Calculated properties

hexagonal La2O3 [P-3m1], N on O's site next to interstitial H, charge +1, spin 1/2, on the O site with 6 La at a mean 2.73 Å, about C1 symmetry, nucleus: La with 6 O at 2.27 to 2.69 Å, 1 H at 2.52 Å and 1 N at 2.92 Å, 2.92 Å from the atom with the most spin / PBEsol on HSE06 geometries (remark: this charge is never the stable one; another electronic state than HSE06's; the isotropic part lacks core polarization) / ¹³⁹La isotropic hyperfine coupling constant -9.83 MHz / axial component T of the ¹³⁹La A-tensor (A∥ = a_iso + 2T) 4.29 MHz
4H-CSi [#186], (Ge_Si + V_C) complex, hk pair with h on the Si sublattice and k on the C sublattice, net magnetic moment 0 μB when the charge is +2 and 1 μB when it is +1 / HISS (remark: such values missed their lab check) / spectral width of the emission at T = 0 K (h⁺ capture, initial q = +1) 0.43 eV
rearranged form of amorphous Al2O3 with OH, after replacing 1.8 OH per nm² by F, reaction OH(surface) + HF(g) → F(surface) + H2O(g), 1.11 nm² cell / r²SCAN+rVV10 (remark: not checked against measurements; a lower structure may exist; one patch of a glass that a learned potential made) / mean ΔE_rxn from 0.9 nm⁻² up to this coverage -0.36 eV
MoP (11-20) [#187], WC structure type, 16.2 Å relaxed slab, surface cell 1×1, mixed Mo+P terminations, cleavage spacing 1.62 Å, Mo atom lying 0.37 Å below the outermost atom / r²SCAN (remark: r2SCAN probably overstates the clean faces' magnetism; may depend on the slab's thickness) / z − z_bulk (z along the outward surface normal) -0.23 Å / lateral atomic relaxation from the bulk-truncated position 0.17 Å / q_Bader 0.72 e / closest Mo-P contact 2.397 Å / magnetic moment on the atom 1.15 μB
amorphous InGaZnO4 with a low mass density of 5.24 g cm⁻³, Ga atom (bonded to 5 O; 3.87 Å from the defect) at an O vacancy with one H 2.5 Å away (charge -1; as H on metal; the missing O was bonded to 2 In and 2 Zn; the metals nearest to the vacant site are In at 1.7 Å, Zn at 1.8 Å, In at 2.1 Å, Zn at 2.3 Å and Ga at 3.4 Å) / r²SCAN (remark: such values missed their lab check; a learned potential made the glass; it may ionize in a larger cell; metals trap two of the electrons, and in HSE06 such forms are almost never as stable as charge +1) / ⁷¹Ga QCC (C_Q) -17.8 MHz / EFG asymmetry parameter η 0.83
substitutional Ga on an Hf site near the amorphous HfO2/amorphous InGaZnO4 interface, 2.0 Å from interface 2 in a-HfO2, coordinated by 6 O / HISS (remark: one site in one model; involves a charge at which the stack's own anions bond to each other; not converged with the cell's size; the same calculation in HSE06 missed its lab check) / (+1/-1) charge transition level above the a-InGaZnO4 VBM 2.08 eV
SiH3CH3* → SiH2CH3* + H* on C-precovered, Si-terminated Mo3Si(110) (11.1 C/nm²), slab area 1.35 × 10⁻¹⁴ cm² per cell / harmonic transition-state theory on RPBE//rev-vdW-DF2 (remark: the layer has a lower arrangement that the search missed; the surface itself rearranges; counts from the reactant's rearranged layer; may include a further rebuilding of the surface; any barrier to entering the layer is left out) / log10 of the reactive sticking coefficient at 300 °C, neglecting site blocking by the layer -10.3
amorphous GaZnO_x (Ga/Zn = 5/1), O atom (neighbours Ga at 1.78 Å (which has 4 O), Ga at 1.79 Å (5 O); 2.93 Å from the defect) at an O vacancy (charge 0; the missing O was bonded to 3 Ga; nearest metals Ga at 1.4 Å, Ga at 1.5 Å, Ga at 2.1 Å, Ga at 3.2 Å and Ga at 3.3 Å) / r²SCAN with a full core hole (remark: such values missed their lab check; a learned potential made the glass) / O K-edge onset energy relative to that of the same atom in the defect-free cell -1.50 eV / O K-edge XAS centroid shift vs. the same atom in the defect-free structure -0.19 eV
ZnSnO3 glass, one H2 molecule / r²SCAN on r²SCAN+rVV10 geometries (remark: not checked against measurements; a learned potential made the glass; for the intact gas, which may also react with the glass; in some cells one of the path's saddles is unconfirmed, so the barrier may be too low, or a lower path may be missing, or the gas reacts beyond the saddle, or the energy may include a settling of the glass, or a lower site may be missing) / activation energy for diffusion, from the most stable site to the top of the easiest path through the glass (median of 3 cells) 1.45 eV
Rh2Si [#62], mode I cleavage on (001), Co2Si structure, setting with c > a > b, interlayer spacing 0.80 Å at the cut, Rh termination on both surfaces / r²SCAN (remark: r2SCAN probably overstates the clean faces' magnetism) / traction at a rigid opening displacement of 1.05 Å 23.2 GPa / traction at a rigid opening displacement of 1.4 Å 17.5 GPa / traction at a rigid opening displacement of 1.9 Å 10.4 GPa / traction at a rigid opening displacement of 2.6 Å 4.43 GPa / traction at a rigid opening displacement of 3.6 Å 1.16 GPa
α-cristobalite SiO2(101) with a single-silanol density of 4.9 nm⁻², band of the bend of OH bonded to Si (the higher in wavenumber of 2 such; one mode per cell) at the reacting site before the step In-O-H* + HfCl4 → In-O-HfCl3* + HCl (earlier: InMe3 binds at O-H and loses Me as CH4, then H2O replaces the grafted group's Me with OH, releasing CH4 (twice)), computational cell 1.6 nm² in area / rev-vdW-DF2 (remark: such values missed their lab check in r2SCAN+rVV10) / wave number (harmonic) 1026 cm⁻¹
aqueous OH⁻ cleaving the Si-Si bond of SiF3-SiH2PH2 (phosphorus-doped Si, cluster model), extra explicit waters: 3, etchant: 1 M, mechanism: associative / LC-ωPBE-D3(BJ)/SMD//B3LYP-D4 (remark: this method missed its lab check; the change with temperature is unreliable) / log₁₀(k_TST/s⁻¹) per bond (80 °C, [etchant] = 1 M) 0.2